Calculated properties

PET-MAD-S 1.6 (machine-learned potential) predicts that CaScTaCu2 (I-4m2) (remark: doubtful: it relaxed to a cell whose proportions differ from the given one's by over 8%) has a cell volume per atom of 20 Å^3/atom. r2SCAN+rVV10 gives trigonal Ti2SnS5Se (P3m1) a cell volume per atom of 21 Å^3/atom. DFT-LDA gives Na4SSe (P4/mmm) a cell volume per atom of 23 Å^3/atom. r2SCAN+D3(BJ) predicts that rhombohedral Ag2SrSnCl6 (R3) has a cell volume per atom of 27 Å^3/atom.